Calculated properties

TaV2Ge6 (C222), (001) surface, 13.2 Å film / MACE-MPA-0 (machine-learned potential) / surface formation energy: 1.13 J/m²